{"formula": "4H-SiC", "sg": "P6₃mc", "case": "complex formed by an oxygen-for-carbon substitution and a magnesium-for-silicon substitution, 4H polytype, charge +1, spin 1/2, on the hexagonal site of C and the quasi-cubic site of Si, about C1 symmetry, nucleus: Si with 4 C at 1.86 to 1.90 Å, 1.86 Å from the atom with the most spin", "xc": "HSE06", "Voronoi spin population of the atom [electrons]": 0.007, "s-orbital spin population in the atom's PAW sphere [electrons]": -0.003, "site-projected net spin of p character (PAW sphere) [electrons]": -0.005, "atomic d spin population ρd (PAW sphere) [electrons]": 0.010}
{"formula": "wurtzite AlN", "sg": "P6₃mc", "case": "complex formed by a titanium-for-aluminum substitution and a scandium-for-aluminum substitution, charge -1, spin 1, about Cs symmetry, nucleus: Sc with 4 N at 2.05 to 2.09 Å, part of the defect, 2.85 Å from the atom with the most spin", "xc": "r2SCAN on HSE06 geometries", "Voronoi spin population of the atom [electrons]": 0.230}
{"formula": "m-HfO₂", "case": "complex formed by a silicon-for-hafnium substitution and a sulfur-for-oxygen substitution, charge +1, spin 1/2, on the O site with 4 Hf at a mean 2.20 Å, about C1 symmetry, nucleus: Hf with 6 O at 1.99 to 2.22 Å and 1 S at 2.57 Å, 2.57 Å from the atom with the most spin", "xc": "r2SCAN on HSE06 geometries", "remark": "this charge is never the stable one", "Voronoi spin population of the atom [electrons]": 0.019}
{"formula": "diamond cubic Si", "sg": "Fd-3m", "case": "complex formed by a substitutional antimony atom and a substitutional platinum atom, charge 0, spin 1/2, about Cs symmetry, nucleus: Pt with 3 Si at 2.30 to 2.33 Å and 1 Sb at 2.55 Å, part of the defect and with the most spin", "xc": "PBEsol on HSE06 geometries", "Voronoi spin population of the atom [electrons]": 0.169}
{"formula": "m-ZrO₂", "case": "gold-for-zirconium substitution, charge -2, spin 1/2, about C1 symmetry, nucleus: Au with 4 O at 2.06 to 2.22 Å, part of the defect and with the most spin", "xc": "HSE06", "Voronoi spin population of the atom [electrons]": 0.547, "s-orbital spin population in the atom's PAW sphere [electrons]": -0.015, "site-projected net spin of p character (PAW sphere) [electrons]": -0.004, "atomic d spin population ρd (PAW sphere) [electrons]": 0.564}
{"formula": "ordered Hf₀.₅Zr₀.₅O₂", "sg": "Pc", "case": "complex formed by a fluorine-for-oxygen substitution and an aluminum-for-zirconium substitution, polar orthorhombic phase, Hf and Zr in alternate (001) planes, charge +1, spin 1/2, on the O site with 2 Hf and 1 Zr at a mean 2.11 Å, about C1 symmetry, nucleus: Hf with 7 O at 2.02 to 2.30 Å, 2.3 Å from the atom with the most spin", "xc": "HSE06", "remark": "a lower, rearranged state exists", "Voronoi spin population of the atom [electrons]": -0.007, "atomic d spin population ρd (PAW sphere) [electrons]": -0.006}
{"formula": "zinc-blende GaP", "sg": "F-43m", "case": "complex formed by a vacancy on the gallium sublattice and an oxygen-for-phosphorus substitution, charge 0, spin 1, about C3v symmetry, nucleus: P with 3 Ga at 2.34 to 2.36 Å, with the most spin, mean of 3 alike", "xc": "DD-PBE0 on HSE06 geometries", "Voronoi spin population of the atom [electrons]": 0.428}
{"formula": "α-quartz SiO₂", "case": "complex formed by an interstitial sodium atom and a carbon-for-oxygen substitution, charge 0, spin 1/2, about C1 symmetry, nucleus: Si with 3 O at 1.61 to 1.64 Å and 1 C at 1.82 Å, 1.82 Å from the atom with the most spin", "xc": "HSE06", "Voronoi spin population of the atom [electrons]": 0.017, "s-orbital spin population in the atom's PAW sphere [electrons]": -0.005, "site-projected net spin of p character (PAW sphere) [electrons]": -0.004, "atomic d spin population ρd (PAW sphere) [electrons]": 0.007}
{"formula": "A-type La₂O₃", "case": "cobalt-for-lanthanum substitution, charge +1, spin 5/2, about C3v symmetry, nucleus: La with 7 O at 2.34 to 2.82 Å, 5.34 Å from the atom with the most spin", "xc": "PBEsol on HSE06 geometries", "Voronoi spin population of the atom [electrons]": 0.002}
{"formula": "alpha-Al₂O₃", "sg": "R-3c", "case": "interstitial silver atom, charge +2, spin 1/2, about Ci symmetry, nucleus: Ag with 6 O at 2.07 to 2.18 Å and 2 Al at 2.30 Å, part of the defect and with the most spin", "xc": "HSE06", "Voronoi spin population of the atom [electrons]": 0.464, "s-orbital spin population in the atom's PAW sphere [electrons]": -0.006, "site-projected net spin of p character (PAW sphere) [electrons]": -0.007, "atomic d spin population ρd (PAW sphere) [electrons]": 0.488}
{"formula": "β-Si₃N₄", "case": "complex formed by a magnesium-for-silicon substitution and a carbon-for-silicon substitution, charge -1, spin 1/2, about C1 symmetry, nucleus: Si with 4 N at 1.70 to 1.75 Å, 1.7 Å from the atom with the most spin", "xc": "DD-PBE0 on HSE06 geometries", "Voronoi spin population of the atom [electrons]": 0.009}
{"formula": "zinc-blende GaAs", "case": "silver-for-gallium substitution, charge -1, spin 1/2, about C1 symmetry, nucleus: Ag with 4 As at 2.51 to 2.55 Å, part of the defect, 2.55 Å from the atom with the most spin", "xc": "HSE06", "remark": "sensitive to the k-mesh", "Voronoi spin population of the atom [electrons]": 0.135, "s-orbital spin population in the atom's PAW sphere [electrons]": -0.002, "site-projected net spin of p character (PAW sphere) [electrons]": 0.012, "atomic d spin population ρd (PAW sphere) [electrons]": 0.081}
{"formula": "Si₂N₂O", "sg": "Cmc2₁", "case": "bismuth-for-silicon substitution, charge 0, spin 1/2, about C1 symmetry, nucleus: Si with 1 O at 1.61 Å and 3 N at 1.68 to 1.75 Å, 4.83 Å from the atom with the most spin", "xc": "r2SCAN on HSE06 geometries", "Voronoi spin population of the atom [electrons]": 0.008}
{"formula": "diamond-cubic Ge", "case": "complex formed by a single vacancy and a substitutional antimony atom, at the measured lattice, charge -2, spin 1/2, about Cs symmetry, nucleus: Ge with 4 Ge at 2.46 to 2.52 Å, 4.46 Å from the atom with the most spin, mean of 2 alike", "xc": "HSE06", "remark": "probably depends on the cell's size", "Voronoi spin population of the atom [electrons]": 0.012, "s-orbital spin population in the atom's PAW sphere [electrons]": 0.002, "site-projected net spin of p character (PAW sphere) [electrons]": 0.007}